First-principles data

According to DFT-r2SCAN, an H atom (neighbours Ga at 1.57 Å (which has 4 O); nearest O at 2.56 and 2.74 Å; H at 2.10 Å) at an O vacancy holding two H (charge 0; as two H on metals; the missing O was bonded to 1 In and 2 Ga; nearest metals Ga at 2.1 Å, Ga at 2.4 Å, In at 2.5 Å, Ga at 2.9 Å and Ga at 3.3 Å) in a-InGaZnO (In:Ga:Zn = 1:4:1) (remark: such values missed their lab check, which had only other elements; a learned potential made the glass) has a ²H quadrupole coupling C_Q (eQV_zz/h) of 0.069 MHz and a ηQ of 0.08.
At the LAK on r2SCAN geometries level, an H atom (of a hydroxyl; nearest O at 0.991 and 1.74 Å; its O has Zn at 2.02 Å (which has 4 O), Ga at 2.16 Å (5 O), In at 2.32 Å (6 O)) at interstitial H (charge +1; as a hydroxyl; nearest metals Zn at 2.4 Å, Zn at 2.5 Å, In at 2.6 Å, Ga at 2.9 Å and In at 3.0 Å) in amorphous InGaZnO4 generated with a cooling rate of 3 K/ps (remark: such values missed their lab check, which had only other elements; a learned potential made the glass; includes a lasting rearrangement of the glass) shows a ²H quadrupole coupling C_Q (eQV_zz/h) of 0.217 MHz and a ηQ of 0.06.
At the DFT-r2SCAN level, an H atom (of a hydroxyl; nearest O at 0.969 and 2.31 Å; its O has Ga at 1.92 Å (which has 4 O), Zn at 1.98 Å (4 O)) at interstitial H (charge -1; as a hydroxyl; nearest metals Ga at 2.3 Å, Zn at 2.4 Å, Ga at 2.7 Å, Ga at 2.8 Å and Zn at 2.9 Å) in non-crystalline Ga-Zn oxide of metal composition Ga:Zn = 1:2 (remark: such values missed their lab check, which had only other elements; a learned potential made the glass; metals trap two of the electrons, and in HSE06 such forms are almost never as stable as charge +1) shows a ²H quadrupole coupling C_Q (eQV_zz/h) of 0.288 MHz and a ηQ of 0.06.
According to HSE06 on r2SCAN geometries, an H atom (neighbours Zn at 1.65 Å (which has 4 O), Zn at 1.81 Å (4 O); nearest O at 2.47 and 2.47 Å) at interstitial H (charge -1; as H on metal; nearest metals Zn at 1.7 Å, Zn at 1.8 Å, In at 2.8 Å, Zn at 2.9 Å and Zn at 3.1 Å) in non-crystalline In-Zn oxide of metal composition In:Zn = 1:1 (remark: such values missed their lab check, which had only other elements; a learned potential made the glass; usually not the lowest form at this charge) has a ²H quadrupole coupling C_Q (eQV_zz/h) of 0.067 MHz and a ηQ of 0.12.
According to LAK on r2SCAN geometries, an H atom (of a hydroxyl; nearest O at 0.976 and 2.20 Å; its O has Zn at 2.01 Å (which has 5 O), Zn at 2.05 Å (4 O), Zn at 2.12 Å (5 O)) at an O vacancy holding two H (charge +2; as one H on metal and a hydroxyl; the missing O was bonded to 4 Zn; nearest metals Zn at 2.0 Å, Zn at 2.3 Å, Zn at 2.3 Å, Zn at 2.3 Å and Zn at 3.5 Å) in a-InGaZnO (In:Ga:Zn = 1:1:4) (remark: such values missed their lab check, which had only other elements; a learned potential made the glass) has a ²H quadrupole coupling C_Q (eQV_zz/h) of 0.267 MHz and a ηQ of 0.04.
At the LAK on r2SCAN geometries level, an H atom (of a hydroxyl; nearest O at 0.974 and 2.25 Å; its O has Zn at 1.97 Å (which has 4 O), Zn at 2.18 Å (4 O), In at 2.20 Å (6 O)) at interstitial H (charge -1; as a hydroxyl; nearest metals Zn at 2.5 Å, Zn at 2.6 Å, In at 2.7 Å, Ga at 3.0 Å and Zn at 3.0 Å) in amorphous In-Ga-Zn oxide (In:Ga:Zn = 1:3:6) (remark: such values missed their lab check, which had only other elements; a learned potential made the glass; it may ionize in a larger cell; metals trap two of the electrons, and in HSE06 such forms are almost never as stable as charge +1; includes a lasting rearrangement of the glass) shows a ²H quadrupole coupling C_Q (eQV_zz/h) of 0.276 MHz and a ηQ of 0.05.
According to LAK on r2SCAN geometries, an H atom (of a hydroxyl; nearest O at 0.966 and 2.52 Å; its O has In at 2.21 Å (which has 5 O), In at 2.26 Å (6 O), In at 2.37 Å (6 O)) at interstitial H (charge +1; as a hydroxyl; nearest metals Ga at 2.7 Å, In at 2.8 Å, In at 2.8 Å, In at 2.8 Å and Zn at 2.9 Å) in a-InGaZnO (In:Ga:Zn = 3:1:2) (remark: such values missed their lab check, which had only other elements; a learned potential made the glass; includes a lasting rearrangement of the glass) has a ²H quadrupole coupling C_Q (eQV_zz/h) of 0.306 MHz and a ηQ of 0.01.
According to HSE06 on r2SCAN geometries, an H atom (neighbours Zn at 1.56 Å (which has 3 O); nearest O at 2.75 and 2.85 Å) at interstitial H (charge -1; as H on metal; nearest metals Zn at 1.6 Å, Zn at 2.7 Å, Zn at 2.8 Å, Zn at 3.0 Å and Zn at 3.2 Å) in non-crystalline Ga-Zn oxide of metal composition Ga:Zn = 1:5 (remark: such values missed their lab check, which had only other elements; a learned potential made the glass; usually not the lowest form at this charge; includes a lasting rearrangement of the glass) has a ²H quadrupole coupling C_Q (eQV_zz/h) of 0.067 MHz and a ηQ of 0.03.
According to LAK on r2SCAN geometries, an H atom (of a hydroxyl; nearest O at 0.972 and 2.64 Å; its O has In at 2.20 Å (which has 5 O), In at 2.25 Å (5 O)) at an O vacancy holding two H (charge +2; as one H on metal and a hydroxyl; the missing O was bonded to 4 In; nearest metals In at 2.1 Å, In at 2.3 Å, In at 2.6 Å, In at 2.6 Å and In at 3.3 Å) in a-InGaZnO (In:Ga:Zn = 4:2:3) (remark: such values missed their lab check, which had only other elements; a learned potential made the glass) has a ²H quadrupole coupling C_Q (eQV_zz/h) of 0.286 MHz and a ηQ of 0.04.
According to DFT-r2SCAN, an H atom (of a hydroxyl; nearest O at 0.969 and 2.06 Å; its O has Ga at 1.91 Å (which has 4 O), In at 2.24 Å (6 O)) at interstitial H (charge -1; as a hydroxyl; nearest metals Ga at 2.4 Å, In at 2.6 Å, In at 2.7 Å, In at 2.8 Å and In at 3.2 Å) in a-InGaZnO (In:Ga:Zn = 4:1:1) (remark: such values missed their lab check, which had only other elements; a learned potential made the glass; metals trap two of the electrons, and in HSE06 such forms are almost never as stable as charge +1; includes a lasting rearrangement of the glass) has a ²H quadrupole coupling C_Q (eQV_zz/h) of 0.285 MHz and a ηQ of 0.05.
At the DFT-r2SCAN level, an H atom (of a hydroxyl; nearest O at 0.988 and 1.78 Å; its O has Ga at 1.95 Å (which has 3 O), In at 2.15 Å (6 O)) at interstitial H (charge -1; as a hydroxyl; nearest metals Ga at 2.4 Å, In at 2.7 Å, In at 2.8 Å, Ga at 3.1 Å and Zn at 3.4 Å) in a-InGaZnO (In:Ga:Zn = 1:3:2) (remark: such values missed their lab check, which had only other elements; a learned potential made the glass; metals trap two of the electrons, and in HSE06 such forms are almost never as stable as charge +1) shows a ²H quadrupole coupling C_Q (eQV_zz/h) of 0.225 MHz and a ηQ of 0.06.
At the DFT-r2SCAN level, an H atom (of a hydroxyl; nearest O at 0.993 and 1.65 Å; its O has In at 2.20 Å (which has 4 O), In at 2.50 Å (6 O), In at 2.52 Å (6 O)) at interstitial H (charge -1; as a hydroxyl; nearest metals In at 2.3 Å, In at 2.6 Å, In at 2.7 Å, In at 2.8 Å and In at 3.0 Å) in non-crystalline In2O3 (remark: such values missed their lab check, which had only other elements; a learned potential made the glass; it may ionize in a larger cell; metals trap two of the electrons, and in HSE06 such forms are almost never as stable as charge +1; includes a lasting rearrangement of the glass) shows a ²H quadrupole coupling C_Q (eQV_zz/h) of 0.211 MHz and a ηQ of 0.11.
According to LAK on r2SCAN geometries, an H atom (of a hydroxyl; nearest O at 1.058 and 1.32 Å; its O has In at 2.08 Å (which has 6 O), In at 2.17 Å (6 O), In at 2.18 Å (6 O)) at interstitial H (charge -1; as a hydroxyl; nearest metals Ga at 2.5 Å, Ga at 2.5 Å, In at 2.5 Å, In at 2.6 Å and In at 2.7 Å) in non-crystalline In-Ga oxide of metal composition In:Ga = 3:1 (remark: such values missed their lab check, which had only other elements; a learned potential made the glass; metals trap two of the electrons, and in HSE06 such forms are almost never as stable as charge +1) has a ²H quadrupole coupling C_Q (eQV_zz/h) of 0.091 MHz and a ηQ of 0.22.
According to DFT-r2SCAN, an H atom (neighbours Zn at 1.68 Å (which has 3 O), Zn at 1.69 Å (3 O); nearest O at 2.56 and 2.65 Å) at interstitial H (charge -1; as H on metal; nearest metals Zn at 1.7 Å, Zn at 1.7 Å, In at 2.5 Å, Ga at 3.0 Å and Zn at 3.2 Å) in amorphous In-Ga-Zn oxide (In:Ga:Zn = 2:1:1) (remark: such values missed their lab check, which had only other elements; a learned potential made the glass; usually not the lowest form at this charge) has a ²H quadrupole coupling C_Q (eQV_zz/h) of 0.073 MHz and a ηQ of 0.26.
According to HSE06 on r2SCAN geometries, an H atom (neighbours Ga at 1.65 Å (which has 3 O), In at 1.98 Å (5 O); nearest O at 2.62 and 2.73 Å) at an O vacancy holding one H (charge -1; as H on metal; the missing O was bonded to 2 In, 1 Ga and 1 Zn; nearest metals Ga at 2.0 Å, In at 2.2 Å, In at 2.2 Å, Zn at 2.3 Å and In at 3.4 Å) in a-InGaZnO (In:Ga:Zn = 5:1:3) (remark: such values missed their lab check, which had only other elements; a learned potential made the glass; it may ionize in a larger cell; metals trap two of the electrons, and in HSE06 such forms are almost never as stable as charge +1) has a ²H quadrupole coupling C_Q (eQV_zz/h) of 0.073 MHz and a ηQ of 0.18.
At the LAK on r2SCAN geometries level, an H atom (neighbours Ga at 1.60 Å (which has 3 O), In at 1.92 Å (5 O); nearest O at 2.43 and 2.50 Å) at an O vacancy holding one H (charge +1; as H on metal; the missing O was bonded to 2 In, 1 Ga and 1 Zn; nearest metals Ga at 1.8 Å, In at 2.1 Å, Zn at 2.5 Å, In at 2.5 Å and In at 3.6 Å) in a-InGaZnO (In:Ga:Zn = 2:3:1) (remark: such values missed their lab check, which had only other elements; a learned potential made the glass) shows a ²H quadrupole coupling C_Q (eQV_zz/h) of 0.103 MHz and a ηQ of 0.09.
At the LAK on r2SCAN geometries level, an H atom (of a hydroxyl; nearest O at 0.972 and 2.23 Å; its O has Zn at 1.98 Å (which has 3 O), Zn at 2.06 Å (5 O), In at 2.27 Å (7 O)) at interstitial H (charge -1; as a hydroxyl; nearest metals Zn at 2.4 Å, Zn at 2.5 Å, Zn at 2.5 Å, Zn at 2.5 Å and Zn at 2.6 Å) in non-crystalline In-Zn oxide of metal composition In:Zn = 1:5 (remark: such values missed their lab check, which had only other elements; a learned potential made the glass; it may ionize in a larger cell; metals trap two of the electrons, and in HSE06 such forms are almost never as stable as charge +1) shows a ²H quadrupole coupling C_Q (eQV_zz/h) of 0.279 MHz and a ηQ of 0.02.
According to HSE06 on r2SCAN geometries, an H atom (neighbours Zn at 1.61 Å (which has 3 O), In at 2.17 Å (5 O); nearest O at 2.56 and 2.88 Å) at an O vacancy holding two H (charge +2; as one H on metal and a hydroxyl; the missing O was bonded to 2 In, 1 Ga and 1 Zn; nearest metals Zn at 1.9 Å, In at 2.2 Å, Ga at 2.4 Å, In at 2.6 Å and Zn at 3.2 Å) in a-InGaZnO (In:Ga:Zn = 2:1:2) (remark: such values missed their lab check, which had only other elements; a learned potential made the glass) has a ²H quadrupole coupling C_Q (eQV_zz/h) of 0.064 MHz and a ηQ of 0.11.
According to LAK on r2SCAN geometries, an H atom (neighbours In at 1.83 Å (which has 4 O), Ga at 2.08 Å (4 O); nearest O at 2.44 and 2.71 Å) at an O vacancy holding one H (charge +1; as H on metal; the missing O was bonded to 1 In and 3 Ga; nearest metals Ga at 2.1 Å, Ga at 2.1 Å, In at 2.2 Å, Ga at 2.4 Å and Ga at 3.2 Å) in non-crystalline In-Ga oxide of metal composition In:Ga = 1:2 (remark: such values missed their lab check, which had only other elements; a learned potential made the glass) has a ²H quadrupole coupling C_Q (eQV_zz/h) of 0.052 MHz and a ηQ of 0.20.
At the LAK on r2SCAN geometries level, an H atom (of a hydroxyl; nearest O at 0.972 and 2.39 Å; its O has Zn at 2.12 Å (which has 4 O), Zn at 2.18 Å (4 O), In at 2.22 Å (5 O)) at interstitial H (charge +1; as a hydroxyl; nearest metals Zn at 2.5 Å, Zn at 2.6 Å, In at 2.7 Å, In at 3.0 Å and Zn at 3.3 Å) in a-InGaZnO (In:Ga:Zn = 5:1:6) (remark: such values missed their lab check, which had only other elements; a learned potential made the glass) shows a ²H quadrupole coupling C_Q (eQV_zz/h) of 0.286 MHz and a ηQ of 0.01.
At the HSE06 on r2SCAN geometries level, an H atom (neighbours Zn at 1.58 Å (which has 2 O), Zn at 1.69 Å (3 O); nearest O at 2.47 and 2.68 Å) at interstitial H (charge -1; as H on metal; nearest metals Zn at 1.6 Å, Zn at 1.7 Å, Zn at 2.4 Å, Zn at 2.8 Å and Ga at 3.5 Å) in non-crystalline Ga-Zn oxide of metal composition Ga:Zn = 2:1 (remark: such values missed their lab check, which had only other elements; a learned potential made the glass; usually not the lowest form at this charge; includes a lasting rearrangement of the glass) shows a ²H quadrupole coupling C_Q (eQV_zz/h) of 0.067 MHz and a ηQ of 0.54.
According to HSE06 on r2SCAN geometries, an H atom (neighbours Ga at 1.71 Å (which has 4 O), Ga at 1.82 Å (4 O); nearest O at 2.64 and 2.65 Å) at an O vacancy holding two H (charge +2; as one H on metal and a hydroxyl; the missing O was bonded to 3 Ga; nearest metals Ga at 1.8 Å, Ga at 1.9 Å, Ga at 2.4 Å, Ga at 3.1 Å and Ga at 3.5 Å) in non-crystalline Ga2O3 (remark: such values missed their lab check, which had only other elements; a learned potential made the glass) has a ²H quadrupole coupling C_Q (eQV_zz/h) of 0.063 MHz and a ηQ of 0.38.
At the DFT-r2SCAN level, an H atom (neighbours In at 1.78 Å (which has 5 O), In at 1.94 Å (5 O); nearest O at 2.41 and 2.43 Å) at interstitial H (charge -1; as H on metal; nearest metals In at 1.8 Å, In at 2.0 Å, In at 2.9 Å, Zn at 3.0 Å and Zn at 3.0 Å) in a-InGaZnO (In:Ga:Zn = 1:1:2) (remark: such values missed their lab check, which had only other elements; a learned potential made the glass; usually not the lowest form at this charge; includes a lasting rearrangement of the glass) shows a ²H quadrupole coupling C_Q (eQV_zz/h) of 0.082 MHz and a ηQ of 0.01.
According to HSE06 on r2SCAN geometries, an H atom (of a hydroxyl; nearest O at 0.991 and 1.68 Å; its O has In at 2.13 Å (which has 6 O), In at 2.35 Å (6 O), In at 2.63 Å (6 O)) at an O vacancy holding two H (charge +2; as one H on metal and a hydroxyl; the missing O was bonded to 3 In; nearest metals In at 1.8 Å, In at 2.5 Å, In at 2.7 Å, Zn at 3.3 Å and In at 3.5 Å) in amorphous In-Ga-Zn oxide (In:Ga:Zn = 3:1:1) (remark: such values missed their lab check, which had only other elements; a learned potential made the glass) has a ²H quadrupole coupling C_Q (eQV_zz/h) of 0.212 MHz and a ηQ of 0.07.
According to LAK on r2SCAN geometries, an H atom (of a hydroxyl; nearest O at 1.012 and 1.64 Å; its O has In at 2.14 Å (which has 5 O), Zn at 2.46 Å (5 O), In at 2.48 Å (6 O), In at 2.52 Å (6 O)) at interstitial H (charge -1; as a hydroxyl; nearest metals In at 2.6 Å, In at 2.7 Å, In at 2.8 Å, In at 2.9 Å and In at 2.9 Å) in non-crystalline In-Zn oxide of metal composition In:Zn = 5:1 (remark: such values missed their lab check, which had only other elements; a learned potential made the glass; it may ionize in a larger cell; metals trap two of the electrons, and in HSE06 such forms are almost never as stable as charge +1; includes a lasting rearrangement of the glass) has a ²H quadrupole coupling C_Q (eQV_zz/h) of 0.165 MHz and a ηQ of 0.07.
According to LAK on r2SCAN geometries, an H atom (neighbours Ga at 1.59 Å (which has 4 O), In at 2.01 Å (5 O); nearest O at 2.37 and 2.54 Å) at an O vacancy holding one H (charge -1; as H on metal; the missing O was bonded to 3 In and 1 Ga; nearest metals Ga at 1.7 Å, In at 1.8 Å, In at 2.5 Å, Ga at 3.6 Å and Ga at 3.7 Å) in non-crystalline In-Ga oxide of metal composition In:Ga = 1:1 (remark: such values missed their lab check, which had only other elements; a learned potential made the glass; metals trap two of the electrons, and in HSE06 such forms are almost never as stable as charge +1) has a ²H quadrupole coupling C_Q (eQV_zz/h) of 0.078 MHz and a ηQ of 0.14.